First-principles data

HSE06 on r²SCAN+rVV10 geometries run on zinc blende AlN with Ga on 8.33% of the cation sites and Gd on 8.33% of the cation sites, stress-free, one quasi-random Al40Ga4Gd4N48 cell (remark: this method missed its lab check; 4f levels left out) finished: calculated electronic band gap (counting any defect levels) = 4.22 eV
RPBE run on cadmium telluride (space group F-43m, No. 216), in uniaxial strain normal to (111), lateral lattice held finished: tensile stress (true) at 12% extension = 3.96 GPa, tensile stress (true) at 12.8% extension = 3.87 GPa, tensile stress (true) at 13.5% extension = 3.73 GPa, tensile stress (true) at 15% extension = 3.35 GPa
rev-vdW-DF2//r²SCAN+rVV10 run on pristine TiN(100) surface, etch step *NH2 + *NH → *N + NH3(g) (NH3 forming from NH2 and a neighbouring NH; once the site has reacted with 3 HF), 1.16 nm² cell (remark: not checked against measurements; a better way to the gas may need less; the reference surface relaxed to a lower form) finished: ΔE_des of the gaseous product = 1.49 eV
LAK on r²SCAN geometries run on non-crystalline In–Ga–Zn oxide with [In]:[Ga]:[Zn] = 3:2:1, In atom (bonded to 6 O; 2.92 Å from the defect) at interstitial H (charge -1; as H on metal; nearest metals Ga at 1.7 Å, In at 2.1 Å, In at 2.1 Å, In at 2.9 Å and Ga at 3.2 Å) (remark: such values missed their lab check, which had only other elements; a learned potential made the glass; usually not the lowest form at this charge) finished: ¹¹⁵In quadrupolar coupling constant C_Q = 142 MHz
optB88-vdW//rev-vdW-DF2 run on atomic Ir adsorbed on Si-terminated IrSi(011) (axes b < a < c) precovered with 10.2 P per nm², 1.57 nm² cell (remark: the same calculation in rev-vdW-DF2 missed its lab check on clean surfaces; the surface itself rearranges; the layer rearranges into a higher form than its reference, and a lower one may exist; an adsorbed state may be short-lived) finished: E_form relative to bulk Ir = 0.38 eV, adsorption energy difference from the bare surface (positive if weaker) = -0.72 eV
PBEsol on r²SCAN geometries run on PtAl2 (space group Fm-3m), dissolved Mg, rich limits set by the pure elements or spontaneous vacancies, ignoring other compounds (remark: the same calculation in r2SCAN missed its lab check) finished: equilibrium activation energy Q for diffusion via Al vacancies in the Pt-rich limit, measured from its lowest-energy site = 2.05 eV, activation energy for Al-vacancy-mediated diffusion at equilibrium under Al-rich conditions, referenced to the most stable site = 3.35 eV
RPBE//rev-vdW-DF2 run on reaction Ta(cyclo[CCHCHCHCH])(CO)4* → Ta(CO)4* + cyclo[CCHCHCHCH]* on N-terminated ε-TaN(10-11) (remark: this method puts whole depositions too far uphill; an adsorbate's ring lies on the surface, and has nearly left its metal) finished: ΔE of reaction with adsorbates at infinite separation = -1.53 eV
DFT (r2SCAN) run on Pt impurity at the Σ5 (210)[001] symmetric tilt grain boundary in face-centered cubic Rh, substituting for Rh 2.8 Å from the boundary plane, one solute atom per 0.81 nm² (remark: this method missed its lab check) finished: energy change on moving the solute from a substitutional site in bulk Rh to the segregation site = -0.01 eV
harmonic transition-state theory on r²SCAN+rVV10//rev-vdW-DF2 run on the reaction Ir(EtCp)(chd)* → Ir(EtCp)* + chd* on Ir(211) precovered with 7.7 NH per nm², 1.82 nm² cell, chd: 1,3-cyclohexadiene (remark: the same calculation in rev-vdW-DF2 missed its lab check on clean surfaces' barriers; the barrier may be too high, as the path starts above the reactants' lowest state; may be too fast, as any rise to the separated fragments isn't counted) finished: log10 of the reactive uptake coefficient at 300 °C, excluding site blocking by the layer = 0.0
RPBE run on a single Bi adatom on Al(100) (remark: the same calculation in r2SCAN+rVV10 missed its lab check on metal adatoms) finished: adsorption energy relative to the free atom (negative = bound) = -2.931 eV
r²SCAN+rVV10 on rev-vdW-DF2 geometries run on bare (001) surface of the monoclinic polymorph of ZrO2, ordered monolayer of the carboxylic acid C7H6O2 (R-COOH → RCOO* + H*, R = phenyl, H* on a surface anion), 2.48 molecules per nm², 2 per cell (remark: this kind of calculation missed its lab check; such changes were mostly too negative; the surface may rebuild to a lower form; includes a rearrangement of the surface) finished: ΔWF upon coating (vacuum-level offset, band bending not included) = -1.82 eV
r²SCAN+rVV10//rev-vdW-DF2 run on step Si3H8* → SiH3SiH2SiH2* + H* on Si-precovered CsCl-type RuSi(110) (Ru/Si termination, 14.4 Si nm⁻²), 0.97 nm² cell (remark: the same calculation in rev-vdW-DF2 missed its lab check on clean surfaces' barriers) finished: activation barrier relative to the adsorbed reactant = 0.78 eV, apparent activation barrier, referenced to the gas-phase reactant = 0.26 eV